Al-for-Zr substitution in a metal-insulator-metal structure of orthorhombic Hf0.5Zr0.5O2 with TiN(111) contacts, 2.8 Å from the electrode's outer plane at interface 1, at a site bonded to 6 O, 6.3×10¹³ per cm² / LAK (remark: one site in one model; the oxide holds a little charge at the Fermi level; only its sign was checked against measurements) / Δφ_bn (positive if EWF rises): 0.09 eV
C on O's site in a stack of amorphous HfO2 between TiN(001) electrodes with 5.2 more O per nm², at interface 1, in the electrode monolayer next to the oxide, with 1 Hf–defect and 1 Ti–defect bonds, 8.6×10¹³ cm⁻² / HSE (remark: one site in one model; the defect moves or rebonds away from this site; includes a wider rearrangement of the stack; only its sign was checked against measurements) / Δφ_bn (positive if EWF rises): -0.15 eV
N vacancy in TiN(001)/a-ZrO2/TiN(001) with Δn_O = +5.2 nm⁻², in the electrode, 4.3 Å from interface 1, coordinated by 6 Ti, 8.6×10¹³ cm⁻² / LAK (remark: one site in one model; only its sign was checked against measurements) / Δφ_bn (positive if EWF rises): 0.02 eV
interstitial oxygen in an m-HfO2(010) stack contacted on both sides by W(110) electrodes, d = 1.6 Å from the electrode's outermost plane, interface 2, 9.4×10¹³ cm^-2 / r²SCAN (remark: one site in one model; only its sign was checked against measurements) / Δφ_bn (positive if EWF rises): 0.06 eV